First-principles data

With SevenNet-l3i5 (machine-learned potential), we obtain for tetragonal Pd$_{2}$CaSiP (No. 107) a ΔE$_{f}$ of -0.9 eV per atom.